Computed values

[HSE06 on r2SCAN geometries] amorphous In-Ga-Zn oxide (In:Ga:Zn = 1:4:1), O atom (bonded to 3 Ga at 1.89 to 1.90 Å), defect-free, quenched sample 5 (remark: such values missed their lab check; a learned potential made the glass): ¹⁷O NMR quadrupolar coupling parameter C_Q = 6.21 MHz
[LAK on r2SCAN geometries] amorphous Ga-Zn-O with Ga:Zn = 2:1, O atom (bonded to 2 Ga and 1 Zn; 3.27 Å from the defect) at an O vacancy holding one H (charge -1; as H on metal; the missing O was bonded to 2 Ga and 1 Zn; nearest metals Zn at 1.8 Å, Ga at 1.8 Å, Ga at 2.4 Å, Ga at 3.0 Å and Ga at 3.2 Å) (remark: such values missed their lab check; a learned potential made the glass; it may ionize in a larger cell; metals trap two of the electrons): ¹⁷O NMR quadrupolar coupling parameter C_Q = 3.94 MHz
[r2SCAN] amorphous mixed oxide of indium, gallium and zinc in the atomic proportions 3:2:1, O atom (bonded to 4 In at 2.17 to 2.23 Å), melt-quench model no. 8, without defects (remark: such values missed their lab check; a learned potential made the glass): ¹⁷O NMR quadrupolar coupling parameter C_Q = -2.13 MHz, η (EFG) = 0.18
[r2SCAN] amorphous Ga-Zn-O with Ga:Zn = 5:1, O atom (bonded to 2 Ga and 1 Zn at 1.82 to 2.06 Å) (the lower in coupling of 2 such), melt-quench model no. 4, without defects (remark: such values missed their lab check; a learned potential made the glass): ¹⁷O NMR quadrupolar coupling parameter C_Q = -3.39 MHz, η (EFG) = 0.43
[LAK on r2SCAN geometries] amorphous InGaZnO4 (cooled at 270 K/ps), O atom (bonded to 2 Ga and 1 Zn; 3.71 Å from the defect) at an O vacancy with one H 2.1 Å away (charge -1; as H on metal; the missing O was bonded to 1 Ga and 3 Zn; the metals nearest to the vacant site are Ga at 1.7 Å, Zn at 1.8 Å, Zn at 2.0 Å, Zn at 2.6 Å and Zn at 2.7 Å) (remark: such values missed their lab check; a learned potential made the glass; it may ionize in a larger cell; metals trap two of the electrons, and in HSE06 such forms are almost never as stable as charge +1; includes a lasting rearrangement of the glass): ¹⁷O NMR quadrupolar coupling parameter C_Q = 3.36 MHz
[LAK on r2SCAN geometries] amorphous In-Ga oxide (In:Ga = 1:2), O atom (bonded to 1 In and 3 Ga; 3.17 Å from the defect) at an O vacancy holding one H (charge +1; as H on metal; the missing O was bonded to 2 Ga; nearest metals Ga at 1.8 Å, Ga at 2.0 Å, Ga at 2.7 Å, In at 3.3 Å and In at 3.6 Å) (remark: such values missed their lab check; a learned potential made the glass; the sign means little, as η is near 1): ¹⁷O NMR quadrupolar coupling parameter C_Q = -3.49 MHz
[HSE06 on r2SCAN geometries] amorphous In-Zn-O with In:Zn = 2:1, O atom (bonded to 2 In and 2 Zn at 2.03 to 2.16 Å), melt-quench model no. 7, without defects (remark: such values missed their lab check; a learned potential made the glass): ¹⁷O NMR quadrupolar coupling parameter C_Q = -3.14 MHz
[LAK on r2SCAN geometries] amorphous mixed oxide of indium, gallium and zinc in the atomic proportions 1:3:6, O atom (bonded to 1 In, 1 Ga and 2 Zn; 3.43 Å from the defect) at interstitial H (charge +1; as a hydroxyl; nearest metals Zn at 2.4 Å, Zn at 2.4 Å, Zn at 2.5 Å, Ga at 2.6 Å and Zn at 2.6 Å) (remark: such values missed their lab check; a learned potential made the glass): ¹⁷O NMR quadrupolar coupling parameter C_Q = 2.47 MHz